Simulation summary

DFT-r2SCAN gives alpha-cristobalite SiO2 a constant-volume temperature coefficient of the bandgap at room temperature of -0.82 meV/K, an electron-phonon zero-point renormalization of the band gap (fixed lattice) of -643 meV and an electron-phonon renormalization of the band gap at room temperature (fixed lattice) of -792 meV.

r²SCAN+U gives Co3Cr4(PO4)6 (space group #2) (temperature: 300 K) a lattice thermal conductivity κL of 6.0 W/(m K), an isotope-pure lattice thermal conductivity (LTC) of 6.0 W/(m K), a lattice thermal conductivity of a polycrystal with 100 nm grains of 3.9 W/(m K), a lattice heat diffusivity of 2.4 mm²/s, an isochoric heat capacity Cv of 2.48 MJ/(m³ K) and a heat-capacity-weighted phonon–phonon linewidth in per cent of frequency of 1.3.

DFT-r2SCAN gives LaNi4B (space group P6/mmm) a Tc (μ* = 0.10) of 0.00 K and a Tc (μ* = 0.16) of 0.00 K.

DFT-r2SCAN predicts that CaGa4O7 (space group C2/c) (at 300 K) has a size of cubic forces relative to harmonic forces in per cent for classical thermal motion of 16, a percent of heat-carrying phonon scattering due to four-phonon processes of 8 and a 100 × κC/(κP + κC) of 7.

DFT-r2SCAN predicts that Ti2RuPdSb2 (space group I-42d) has a C11 of 211 GPa, a C12 of 112 GPa, a C13 of 113 GPa, a C33 of 215 GPa, a C44 of 62.5 GPa and a C66 of 59.6 GPa.

r²SCAN+rVV10 gives V2O5 (space group C2/m) (at 600 K) a 50% quantile of the κL-weighted phonon frequency distribution of 87 cm-1 and a 90% quantile of the κL-weighted phonon frequency distribution of 583 cm-1.

DFT-r2SCAN predicts that Sr2GeO4 (space group #70) (temperature: 600 K) has a size of cubic forces relative to harmonic forces in per cent for classical thermal motion of 24, a percent of heat-carrying phonon scattering due to four-phonon processes of 11 and a 100 × κC/(κP + κC) of 17.

DFT-r2SCAN predicts that β-NaGaO2 (remark: signs depend on the cell's orientation) has a piezoelectric modulus e15 of -0.33 C/m², a piezoelectric modulus e24 of -0.32 C/m², a piezoelectric modulus e31 of -0.30 C/m², a piezoelectric modulus e32 of -0.57 C/m² and a piezoelectric modulus e33 of 1.03 C/m².

r²SCAN and r²SCAN+rVV10 predicts that In4SiS4 (space group #9) has a highest longitudinal-optic (LO) polar mode frequency of 523 cm-1.

r²SCAN+rVV10 predicts that Cs2La2PaSe6 (space group #12) has a 1D u_rms(Cs) at 298 K of 0.159 angstrom, a 1D u_rms(La) at 298 K of 0.110 angstrom, a 1D u_rms(Pa) at 298 K of 0.100 angstrom and a 1D u_rms(Se) at 298 K of 0.115 angstrom.

DFT-r2SCAN predicts that CaF2 (space group #136) (temperature: 300 K) has a lattice thermal conductivity κL of 7.3 W/(m K), an isotope-pure lattice thermal conductivity (LTC) of 7.3 W/(m K), a lattice thermal conductivity of a polycrystal with 100 nm grains of 6.3 W/(m K), a lattice heat diffusivity of 3.2 mm²/s, an isochoric heat capacity Cv of 2.29 MJ/(m³ K) and a heat-capacity-weighted phonon–phonon linewidth in per cent of frequency of 2.9. In experiments on CaF2 (phase not stated), the thermal conductivity is 9.7 W/(m K) (298 K, undoped).

HSE06+SOC gives In2GeTe4 (space group #121) an intrinsic thermopower at room temperature with a scattering rate proportional to the density of states of -464 μV/K, an intrinsic thermopower at 600 K with a scattering rate proportional to the density of states of -251 μV/K and an intrinsic thermopower at 900 K with a scattering rate proportional to the density of states of -178 μV/K.